First-principles data

amorphous 1:1:2 indium-gallium-zinc oxide, O atom (bonded to 1 In, 1 Ga and 1 Zn at 1.83 to 2.11 Å), sample 8, generated by quenching, no defect introduced by r²SCAN (remark: such values missed their lab check; a learned potential made the glass) => ¹⁷O quadrupolar coupling constant C_Q -4.68 MHz, quadrupole asymmetry parameter η 0.85
clean Si(111)-2×2 with adatoms, reaction Ga(C2H5)3(g) → Ga(C2H5)2* + C2H5* (dissociative adsorption; Ga(C2H5)2 goes to the Si rest atom and C2H5 to the Si adatom) at an adatom and the nearest rest atom (bare Si and bare Si), 1.54 nm² cell by r²SCAN+rVV10 => d(Ga–Si) at the TS (bond formed) 2.53 Å, d(C–Si) at the TS (bond formed) 2.54 Å, transition-state interatomic distance of the Ga–C bond broken in the reaction 2.18 Å, lower bound on the size of the imaginary frequency along the reaction coordinate at the TS 279 cm-1
reconstructed, unterminated β-Ga2O3(010) slab, recoil ejection of Ga from the surface, 25° off-normal (outward) kick at a random open azimuth on the Ga atom 0.29 Å under the highest atom, 4-fold Ga-O bonded to the surface, 1.37 nm² surface cell at 0 K by r²SCAN molecular dynamics (remark: not checked against measurements) => outward E_kin of Ga after escape (estimate for 15.52 eV recoil) 0.71 eV, outward E_kin of Ga after escape (estimate for 17.61 eV recoil) 2.75 eV
amorphous GaZnO_x (Ga/Zn = 1/1), O atom (neighbours Ga at 1.87 Å (which has 4 O), Ga at 1.93 Å (3 O), Zn at 2.10 Å (4 O); 2.94 Å from the defect) at an O vacancy (charge 0; the missing O was bonded to 2 Ga and 1 Zn; nearest metals Ga at 1.2 Å, Ga at 1.6 Å, Zn at 2.1 Å, Zn at 2.8 Å and Ga at 3.2 Å), broadening = 1 eV, energy calibrated to expt. ZnO peak by r²SCAN with half a core hole (remark: such values missed their lab check; a learned potential made the glass) => onset energy of the oxygen K-edge NEXAFS spectrum at the 0.25 Mb level 532.28 eV, normalized first moment of the O K-edge XAS spectrum over 528–548 eV 538.72 eV, O K-edge NEXAFS peak position (1st of 4) 534.8 eV, position of the 2nd of 4 oxygen K-edge absorption peaks 537.5 eV, energy of the 3rd of 4 peaks in the O K-edge XAS spectrum 539.4 eV, energy position of peak 4 of 4 in the O K-edge X-ray absorption near-edge structure 546.9 eV
2H-stacked MoSe2 (P63/mmc) in which zirconium substitutes for 4.17% of the molybdenum atoms (impurity density 6.7×10²⁰ cm⁻³), ordered uncharged dopants in a bulk layered crystal, r2SCAN+rVV10-optimized lattice of the undoped material, spin-orbit effects ignored by HSE06 on r²SCAN+rVV10 geometries (remark: not checked against measurements; its carriers are neither clearly free nor bound; the valence band edge is ill-defined) => shift caused by doping in the lowest of the levels split from the top of the valence band -0.508 eV, lowest-sublevel spectral weight of the split valence band edge E_v 18 %, valence band edge shift due to doping (second split component from the bottom) 0.227 eV, spectral weight carried by the second-lowest component of the split valence band maximum 80 %
amorphous GaZnO_x (Ga/Zn = 1/2), Zn atom (bonded to 4 O at 1.93 to 2.04 Å) (the higher in coupling of 2 such), sample 4, generated by quenching, no defect introduced by HSE06 on r²SCAN geometries (remark: such values missed their lab check; a learned potential made the glass) => ⁶⁷Zn quadrupole coupling constant (C_Q) 16.7 MHz
amorphous Al2O3 film on amorphous SiO2, O atom (bonded to 3 Si at 1.76 to 1.78 Å; 4.3 Å from the defect's centre; 3.0 Å into the amorphous SiO2 from the interface) at an O vacancy (charge +2; 4.8 Å into the amorphous SiO2 from the interface) in a stack by PBEsol ΔSCF on HSE06 geometries (remark: atoms' shifts narrowly missed their lab check; one small model of the interface; atoms move off their sites; includes this model's interface dipole) => O 1s binding energy shift relative to the average inside the defect-free amorphous Al2O3 3.26 eV, initial-state term of the O 1s XPS chemical shift, measured from the mean peak position within the amorphous Al2O3 layer of the model without the defect 3.05 eV, O 1s binding energy shift arising from final-state effects, relative to the average line inside the amorphous Al2O3 in the absence of the defect 0.21 eV
amorphous 1:2:1 indium-gallium-zinc oxide, O atom (bonded to 2 Ga and 1 Zn; 3.97 Å from the defect) at an O vacancy holding one H (charge +1; as H on metal; the missing O was bonded to 2 Ga and 1 Zn; nearest metals Ga at 1.7 Å, Zn at 2.2 Å, Ga at 2.9 Å, Ga at 3.0 Å and Zn at 3.3 Å) by HSE06 on r²SCAN geometries (remark: such values missed their lab check; a learned potential made the glass; includes a lasting rearrangement of the glass) => ¹⁷O quadrupolar coupling constant C_Q -4.95 MHz
monoclinic ZrO2, Ca_Zr, charge -1, spin 1/2, about C1 symmetry, nucleus: Zr with 7 O at 2.04 to 2.24 Å, 2.12 Å from the atom with the most spin by PBEsol on HSE06 geometries (remark: this charge is never the stable one; the isotropic part lacks core polarization) => ⁹¹Zr anisotropic hyperfine coupling constant b (A∥ = a + 2b) 0.34 MHz
Ga vacancy near the HfO2/GaN(0001) interface, in GaN, 3.5 Å from interface 1 (GaN (0001), Ga face, against HfO2), 4 N neighbours by r²SCAN (remark: one site in one model; a metastable level in HSE06; a lower electronic state wasn't relaxed; includes a wider rearrangement of the stack; a broken-symmetry spin state; the same calculation in HSE06 missed its lab check) => thermodynamic charge-state transition energy (+1/0) from the valence band top of GaN 0.94 eV
amorphous InZnO_x (In/Zn = 1/5), O atom (bonded to 1 In and 3 Zn; 2.97 Å from the defect) at an O vacancy with one H 4.0 Å away (charge -1; as H on metal; the missing O was bonded to 4 Zn; the metals nearest to the vacant site are In at 1.9 Å, Zn at 2.0 Å, Zn at 2.0 Å, Zn at 2.0 Å and In at 3.2 Å) by r²SCAN (remark: not checked against measurements; a learned potential made the glass; it may ionize in a larger cell; metals trap two of the electrons, and in HSE06 such forms are almost never as stable as charge +1; without the cell's charged background, about 0.2 eV higher per unit of positive charge; with the core hole its sign may differ) => initial-state O 1s core-level binding energy shift relative to the O average in the defect-free film 0.29 eV, initial-state contribution to the O 1s binding energy shift, referenced to the same atom with no defect present 0.01 eV
cubic MgZn7Se8 (F-43m), Cu_Mg, alloy with ordered site occupancies by HSE06 (remark: this method missed its lab check on levels) => no-phonon line energy for electron trapping by the defect in charge state 0 1.63 eV, reorganization energy for electron capture by the q = 0 defect 0.21 eV, mean phonon energy E_ph for capture of an electron by the 0 charge state 24 meV, lower limit on the Huang–Rhys factor for electron capture by a center of charge 0 8.7, classical activation energy for non-radiative electron capture by a centre of charge 0 2.42 eV, PL peak position for radiative electron capture by the 0 charge state 1.42 eV
antiparallel BL MgI2 in the AbC AcB → AbC BaC sliding transition, site order: bottom to top, uppercase = anion by rev-vdW-DF2 (remark: the same calculation in r2SCAN+rVV10 missed its lab check; sensitive to the choice of valence shells) => shear domain-wall width w from the Frenkel-Kontorova (FK) model 3.24 nm
gaseous MnCp(CO)2(PH3), name: dicarbonyl(cyclopentadienyl)(phosphine)manganese by G0W0@ωB97X-D3(BJ)//ωB97X-D3(BJ) (remark: not checked against measurements) => negative of the energy of occupied level 1 relative to vacuum, counted from the highest, degenerate levels grouped 7.2 eV, negative of the energy of occupied level 2 relative to vacuum, counted from the highest, degenerate levels grouped 7.4 eV, negative of the energy of occupied level 3 relative to vacuum, counted from the highest, degenerate levels grouped 7.7 eV, negative of the energy of occupied level 4 relative to vacuum, counted from the highest, degenerate levels grouped 9.5 eV, negative of the energy of occupied level 5 relative to vacuum, counted from the highest, degenerate levels grouped 11.2 eV, negative of the energy of occupied level 6 relative to vacuum, counted from the highest, degenerate levels grouped 12.8 eV
aqueous conversion of [Y(C10H12N2O8)(H2O)2]⁻ (dodecahedral, singlet, ligand bound by 2 amine N and 4 carboxyl O) to [Y(C10H12N2O8)(H2O)]⁻ (pentagonal bipyramidal, singlet, ligand bound by 2 amine N and 4 carboxyl O), balanced by liquid water; ligand, in any protonation state: ethylenediaminetetraacetate by ωB97M-V/SMD//B3LYP-D4 with no outer waters (remark: not checked against measurements) => standard Gibbs free energy change at 25 °C 12.0 kJ mol⁻¹
reaction Al(CH3)3* → Al(CH3)2* + CH3* on Al/Sc-terminated Al3Sc(111) precovered with 2.5 Me-amd per nm², 2.03 nm² cell, Me-amd: N,N'-dimethylacetamidinate by RPBE//rev-vdW-DF2 (remark: the layer rearranges into a higher form than its reference, and a lower one may exist; the barrier may be too high, as the path starts above the reactants' lowest state; the surface itself rearranges; the reactant is unbound in this method, so this means little; the top lies below the separated reactants or products) => forward barrier E_a,fwd, referenced to the adsorbed reactant 0.36 eV